Calculations on an As vacancy near the interface of pseudomorphic In$_{0.5}$Al$_{0.5}$As on In$_{0.5}$Ga$_{0.5}$As(001) (8.1 Å into the In0.5Al0.5As from interface 2, at a site bonded to 2 Al + 2 In) with r²SCAN (remark: one site in one model; one charge is only metastable; the defect moves or rebonds away from this site; includes a wider rearrangement of the stack; not converged with the cell's size; the same calculation in HSE06 missed its lab check) yield a transition level above valence band of In0.5Ga0.5As (-2/-3) of 0.88 eV.
Calculations on SiH$_{2}$I$_{2}$ on Si-terminated NbSi$_{2}$(10$\bar{1}$2) with 3.9 preadsorbed N(CH$_{3}$)$_{2}$ per nm² (1.53 nm² cell) with RPBE//rev-vdW-DF2 (remark: the same calculation in rev-vdW-DF2 missed its lab check on clean surfaces; an adsorbed state may be short-lived; it may split as it lands) yield an adsorption energy (negative if bound) of 0.41 eV.
Calculations on the etch reaction 1/2 Al2O3(s) + 3 HCl(g) + 2 PEt3(g) → AlCl3(PEt3)2(g) + 1.5 H2O(g) of bulk Al$_{2}$O$_{3}$ crystal (R-3c) with HSE06-D3(BJ)//r2SCAN+rVV10 (remark: only r2SCAN+rVV10 has a lab check's verdict) yield an overall reaction energy per atom removed of -1.07 eV.
With r2SCAN on r2SCAN+rVV10 geometries, we obtain for a C atom (in C2H6GaO; bonded to 3 H and C) of the adsorbed product of the step O-GaEt2* + H2O → O-GaEt(OH)* + C2H6 (earlier: GaEt3 binds at O-H and loses Et as C2H6) on hydroxylated rutile SnO$_{2}$(110), 4.7 OH_t and 4.7 OH_b per nm² (coverage 0.78 per nm²) (remark: the product may have lower forms) a Bader charge of C (ground state) of 0.06 e, a Bader charge of C (with the core hole, counting its charge) of -1.06 e and an adsorbate's gain of Bader electrons with the core hole (which overstates the charge transfer) of 0.12.
With r2SCAN on r2SCAN+rVV10 geometries, we obtain for a free-standing (100) slab of polar orthorhombic (Pca21) ZrO$_{2}$ with 6 cation layers (polar axis c, 1×2 cell, bare, doped with 1 Mg for Zr and 1 O vacancy per 51 Å² cell, dopants in the middle layers) (remark: not checked against measurements; the doped film is only metastable; includes a rearrangement of a face) a solution energy (taking up rock-salt MgO and giving off monoclinic ZrO2) of 1.524 eV per Mg and a magnitude of the change on doping in the vacuum-level step of 0.17 eV.
With RPBE//rev-vdW-DF2, we obtain for the reaction 10 Ti(CH3)Cl3(g) + Si2Cl6(g) + 5 H2(g) → TiSi2(s) + 9 TiCl4(g) + 10 CH4(g) (remark: this method missed its lab check, putting depositions too far uphill) an electronic reaction energy of -11.34 eV, a reaction free energy with each gas at 1 bar (200 °C) of -11.06 eV, a reaction free energy with each gas at 1 bar (300 °C) of -11.18 eV and a reaction free energy with each gas at 1 bar (400 °C) of -11.27 eV.
With r²SCAN, we obtain for a Zn atom (bonded to 4 O; to 5 O without the defect; 2.33 Å from the defect) at an O vacancy with one H 3.7 Å away (charge -1; as H on metal; the missing O was bonded to 1 In, 1 Ga and 2 Zn; the metals nearest to the vacant site are Zn at 1.6 Å, In at 2.0 Å, In at 2.2 Å, Zn at 2.3 Å and Ga at 3.0 Å) in non-crystalline In–Ga–Zn oxide with [In]:[Ga]:[Zn] = 4:2:3 (remark: not checked against measurements; a learned potential made the glass; it may ionize in a larger cell; metals trap two of the electrons, and in HSE06 such forms are almost never as stable as charge +1; without the cell's charged background, about 0.2 eV higher per unit of positive charge; with the core hole its sign may differ) an initial-state Zn 1s binding-energy shift (relative to its element's mean in the defect-free film) of 0.49 eV and an initial-state Zn 1s binding-energy shift (relative to the same atom without the defect) of 0.40 eV.
With RPBE//rev-vdW-DF2, we obtain for the reaction AlCl3* → AlCl2* + Cl* on Al/Sc-terminated Al3Sc(111) precovered with 3.0 (Cp) per nm² (2.03 nm² cell) (remark: the saddle has no imaginary mode on a rigid slab; the surface itself rearranges; may include a further rebuilding of the surface; the clean surface's cell may differ in width) an energy of the transition state less that on the clean surface, both relative to the gas of 1.22 eV.
Calculations on Al diffusion along the coincidence interface of Cu(111) with two sheets of graphene (matched at 12:13 surface cells, rotated by 16.1°, graphene strained by -1.5% and -1.5%) with r2SCAN+rVV10 (remark: the same calculation in r2SCAN missed its lab check; an idealized interface) yield a segregation energy from its most stable site in bulk Cu (negative if bound) of -0.08 eV.
Calculations on the second intermediate in the aqueous cleavage of the Si-N bond of Si(NHSiH3)(NH2)2-NHSiH3 (a cluster model of silicon nitride) by HF2⁻ with NH4⁺ (3 further explicit waters, etchant at 1 mol/L, its parts already together, associative path; at this point: adduct) with ωB97M-V/SMD//B3LYP-D4 yield a Si-N Wiberg bond order (bond to the leaving group) of 0.80, an intrinsic atomic orbital charge on the central Si of 1.78 e, an intrinsic atomic orbital charge on the leaving N of -1.17 e and a Si-F Wiberg bond order (new bond) of 0.46.
With ωB97M-V/SMD//B3LYP-D4, we obtain for the second transition state of Al-N bond breaking during aqueous etching of AlN with HF (modeled by the Al(OH)$_{2}$(H$_{2}$O)-NH$_{2}$ cluster) (3 further explicit waters, etchant at 1 mol/L, a path on which the metal first binds the new group; at this point: Al-N breaks) a Al-N Wiberg bond order (bond to the leaving group) of 0.09, an intrinsic atomic orbital charge on the central Al of 1.57 e and an intrinsic atomic orbital charge on the leaving N of -0.84 e.
With HSE06 on r2SCAN geometries, we obtain for an O atom (bonded to 1 In, 1 Ga and 2 Zn; 3.58 Å from the defect) at an O vacancy (charge +2; the missing O was bonded to 1 Ga and 2 Zn; nearest metals Zn at 2.1 Å, Zn at 2.3 Å, Ga at 2.9 Å, Zn at 3.1 Å and Zn at 3.2 Å) in non-crystalline In–Ga–Zn oxide with [In]:[Ga]:[Zn] = 1:1:4 (remark: such values missed their lab check; a learned potential made the glass) a quadrupole coupling C_Q of ¹⁷O of 3.21 MHz.
With rev-vdW-DF2, we obtain for atomic P adsorbate on the Mo$_{5}$Si$_{3}$(110) surface with Si termination (remark: this method missed its lab check) a formation energy (against PH3(g) and H2(g)) of -1.35 eV.
Calculations on the reaction CH2C* → CH2* + C* on Si-terminated tetragonal MoSi2(112) with harmonic transition-state theory on r2SCAN+rVV10//rev-vdW-DF2 (remark: the same calculation in rev-vdW-DF2 missed its lab check on barriers; the surface itself rearranges; the saddle has no imaginary mode on a rigid slab) yield a log10 of the forward rate constant in s⁻¹ (200 °C) of -0.9, a log10 of the forward rate constant in s⁻¹ (300 °C) of 1.6, a log10 of the forward rate constant in s⁻¹ (400 °C) of 3.3 and a log10 of the backward rate constant in s⁻¹ (300 °C, per site at unit coverages) of 8.5.
With optB88-vdW//rev-vdW-DF2, we obtain for Si(CH$_{3}$)$_{2}$ on Pt(111) (remark: the same calculation in rev-vdW-DF2 missed its lab check) a formation energy (against CH4(g), SiH4(g) and H2(g)) of -1.67 eV.
With RPBE ΔSCF on r2SCAN+rVV10 geometries, we obtain for an F atom (in C4F5; bonded to C; F-C 1.40 Å) of reacted hexafluorobutadiene (split into C4F5 (on Ni and Si) and F (on Si)) on bare NiSi(010), in the setting Pnma, whose b is the shortest axis (coverage 0.89 per nm²) (remark: not checked against measurements; the thin slab distorts; the surface is metastable, as it has a lower form; other products may be lower) a core-level F 1s binding-energy shift (relative to F bonded to C in gaseous C4F6, F-C 1.35 Å, after adding the adsorbate-free surface's work function) of -3.99 eV.